At the DD-PBE0 on HSE06 geometries level, Y in an interstitial position in elemental silicon (charge 0, spin 3/2, about Td symmetry, nucleus: Si with 4 Si at 2.35 Å, 5.97 Å from the atom with the most spin, mean of 12 alike) (remark: the ground state is unsure; probably depends on the cell's size) shows a spin density integrated over the atom's Voronoi cell of 0.010 electrons.